Formula & Case & Functional & Remark & Result \\
\hline
amorphous phase of In-Ga-Zn-O with 2:1:1 cation stoichiometry & In atom (with a share of the trapped electrons; neighbours O at 2.09, 2.26 and 2.32 Å; nearest metal Zn at 2.60 Å; 3.84 Å from the defect) at interstitial H (charge -1; as a hydroxyl; nearest metals Ga at 2.4 Å, Zn at 2.5 Å, In at 2.6 Å, Zn at 2.7 Å and Ga at 3.1 Å) & HSE06 on r2SCAN geometries & such values missed their lab check, which had only other elements; a learned potential made the glass; metals trap two of the electrons, and in HSE06 such forms are almost never as stable as charge +1; includes a lasting rearrangement of the glass & ¹¹⁵In quadrupolar coupling constant C_Q -469 MHz; ηQ 0.15 \\
amorphous InGaZnO4 & In atom (bonded to 5 O; 3.35 Å from the defect) at interstitial H (charge -1; as a hydroxyl; nearest metals Ga at 2.4 Å, Zn at 2.7 Å, In at 2.7 Å, Ga at 2.9 Å and Ga at 3.0 Å) & LAK on r2SCAN geometries & such values missed their lab check, which had only other elements; a learned potential made the glass; metals trap two of the electrons, and in HSE06 such forms are almost never as stable as charge +1; includes a lasting rearrangement of the glass & ¹¹⁵In quadrupolar coupling constant C_Q 233 MHz \\
amorphous In-Ga oxide (In:Ga = 2:1) & In atom (bonded to 5 O at 2.05 to 2.39 Å), defect-free, quenched sample 2 & LAK on r2SCAN geometries & such values missed their lab check, which had only other elements; a learned potential made the glass; the sign means little, as η is near 1 & ¹¹⁵In quadrupolar coupling constant C_Q -268 MHz \\
amorphous phase of In-Ga-Zn-O with 3:1:2 cation stoichiometry & In atom (bonded to 5 O; to 6 O without the defect; 2.31 Å from the defect) at an O vacancy holding one H (charge +1; as H on metal; the missing O was bonded to 3 In and 1 Ga; nearest metals In at 2.0 Å, In at 2.2 Å, In at 2.3 Å, Ga at 2.8 Å and Zn at 3.2 Å) & LAK on r2SCAN geometries & such values missed their lab check, which had only other elements; a learned potential made the glass & ¹¹⁵In quadrupolar coupling constant C_Q -152 MHz \\
amorphous phase of In-Ga-Zn-O with 4:1:1 cation stoichiometry & In atom (bonded to 5 O; 2.76 Å from the defect) at interstitial H (charge +1; as a hydroxyl; nearest metals In at 2.4 Å, In at 2.8 Å, In at 2.8 Å, In at 2.9 Å and Ga at 3.0 Å) & LAK on r2SCAN geometries & such values missed their lab check, which had only other elements; a learned potential made the glass & ¹¹⁵In quadrupolar coupling constant C_Q -198 MHz \\
amorphous In-Ga-Zn oxide (In:Ga:Zn = 5:1:3) & In atom (bonded to 6 O at 2.11 to 2.40 Å) (the higher in coupling of 2 such), defect-free, quenched sample 1 & r2SCAN meta-GGA & such values missed their lab check, which had only other elements; a learned potential made the glass & ¹¹⁵In quadrupolar coupling constant C_Q 102 MHz; ηQ 0.83 \\
amorphous In-Ga-Zn oxide (In:Ga:Zn = 4:2:3) & In atom (bonded to 5 O; 3.58 Å from the defect) at an O vacancy (charge +2; the missing O was bonded to 1 Ga and 2 Zn; nearest metals Zn at 2.0 Å, Ga at 2.1 Å, Zn at 2.3 Å, In at 3.5 Å and Ga at 3.6 Å) & r2SCAN meta-GGA & such values missed their lab check, which had only other elements; a learned potential made the glass & ¹¹⁵In quadrupolar coupling constant C_Q 236 MHz; ηQ 0.86 \\
amorphous phase of In-Ga-Zn-O with 5:1:6 cation stoichiometry & In atom (bonded to 6 O; 3.64 Å from the defect) at interstitial H (charge +1; as a hydroxyl; nearest metals Zn at 2.4 Å, Zn at 2.6 Å, In at 2.7 Å, In at 2.9 Å and Zn at 3.0 Å) & HSE06 on r2SCAN geometries & such values missed their lab check, which had only other elements; a learned potential made the glass & ¹¹⁵In quadrupolar coupling constant C_Q 141 MHz \\